First-principles data

| Formula | Space group | Method | Remark | Formation enthalpy [eV per atom] |
|---|---|---|---|---|
| TiVO4 | I4_1md | HSE06 hybrid DFT | doubtful: it includes the strain energy of another functional's geometry | -2.90 |
| VFe5S8 | Pm | GGA-PBEsol | - | -0.59 |
| BaYAg2 | P4/mmm | DFT-LDA | doubtful: it includes the strain energy of another functional's geometry | -0.25 |
| Au4Ga3Sn3 | P3m1 | PET-OMAD-S (machine-learned potential) | - | -0.22 |
| Ca4AsP7 | Cm | GGA-PBEsol | - | -0.79 |
| SrCaMg4O6 | C2/m | r2SCAN+rVV10 | doubtful: it includes the strain energy of another functional's geometry | -3.01 |
| ZrPtNiPd3 | R3m | GGA-PBEsol | - | -0.45 |
| Pd3AgO6 | Cmmm | MACE-MPA-0 (machine-learned potential) | - | -0.50 |
| Mg3HfNi4 | P4/mmm | r2SCAN meta-GGA | - | -0.19 |
| Sn6SiO8 | F-43m | r2SCAN meta-GGA | - | -1.67 |
| SmNi4Sn2 | I4/mcm | MACE-MPA-0 (machine-learned potential) | - | -0.42 |
| La3AlS6 | R3 | r2SCAN meta-GGA | - | -2.08 |
| MgPtPdGe | F-43m | GGA-PBEsol | - | -0.58 |
| MgYPdAu | F-43m | r2SCAN meta-GGA | - | -0.80 |
| SnGe3PbC5 | R3m | rVV10 | - | 0.86 |
| Hf2AlN MAX phase | P6_3/mmc | r2SCAN+SOC | doubtful: it includes the strain energy of another functional's geometry | -1.17 |